Computed values

At the DFT-r2SCAN level, monoclinic Y3In2Al4 (space group C2/m, no. 12) shows a calculated band gap of 0.00 eV.
According to DFT-r2SCAN, orthorhombic La2PtZn (space group Amm2, no. 38) has a calculated band gap of 0.00 eV.